DFT results

formula	case	theory	remark	log10 of the uptake rate on Cu(111) over that on SiOCH (150 °C)	log10 of the uptake rate on Cu(111) over that on SiOCH (250 °C)	log10 of the uptake rate on Cu(111) over that on SiOCH (350 °C)
bare Cu(111) surface versus a methylated amorphous SiO2 surface used to model SiOCH, with 2.8 Si-CH3 and 1.4 OH per nm²	initial uptake of bis(cyclopentadienyl)cobalt after the inhibitor aniline (100 Pa; a layer with a one-molecule gap in each cell wherever it stays), p_precursor = 10 Pa	transition-state theory on r2SCAN+rVV10 (no better than guessing on published processes)	this method missed its lab check on sticking probabilities; first steps on ideal surfaces, not a film's selectivity; one patch of a glass that a learned potential made; the slab may have a lower form; this approach missed its lab check on selectivity; uptake on Cu(111) is rough; uptake on SiOCH is rough	-21.4	-17.5	4.8